First-principles data

- unsupported 6-cation-layer (111) slab cleaved from ferroelectric o-Hf0.5Zr0.5O2 (Pca21), polar axis c, Hf and Zr in alternate planes, with 1 × (OH⁻ added on the positive face and H⁺ added on the negative face), doped with 2 Y for Hf and 1 O vacancy per 45 Å² cell, dopants in the outermost cation layer at the polarization's negative face: PBEsol on r²SCAN+rVV10 geometries (remark: not checked against measurements; includes a lasting rearrangement of the host) solution energy (taking up bixbyite Y2O3 and giving off monoclinic HfO2) -0.447 eV per Y
- Sn at the (11-24)[1-100] symmetric tilt boundary in hexagonal close-packed Ru, substitutional at Ru site, 1.55 solute atoms/nm²: LAK + Landauer transport (remark: the same calculation in r2SCAN missed its lab check on pure metals' clean boundaries; may not be converged) specific resistance added to the clean boundary's -0.046 fΩ m², specific resistance 0.703 fΩ m², mean electron reflection probability 55.4 %, Landauer conductance per area 0.7882 ×10¹⁵ S/m²
- gallium nitride, As substituting for N paired with Li substituting for Ga, charge -1, spin 1/2, about C3v symmetry, nucleus: Ga with 4 N at 1.89 to 1.97 Å, 3.57 Å from the atom with the most spin, mean of 6 alike: HSE06 (remark: the isotropic part lacks core polarization) isotropic ⁶⁹Ga hyperfine coupling a -13.5 MHz, axial ⁶⁹Ga hyperfine coupling b (A∥ = a + 2b) 0.24 MHz
- tetragonal SrTiO3 [I4/mcm], Ir on Ti's site, charge +1, spin 1, about C1 symmetry, nucleus: O with 1 Ir at 1.89 Å, 1 Ti at 2.11 Å and 3 Sr at 2.68 to 2.79 Å, 1.89 Å from the atom with the most spin: HSE06 (remark: some of the distortion may be the host's own) isotropic ¹⁷O hyperfine coupling a -9.63 MHz, axial ¹⁷O hyperfine coupling b (A∥ = a + 2b) 10.8 MHz, quadrupole coupling eQVzz/h of ¹⁷O -4.09 MHz, field-gradient asymmetry η 0.02, net spin on the atom (in its Voronoi cell) 0.257 electrons, net s spin on the atom (in its PAW sphere) 0.004 electrons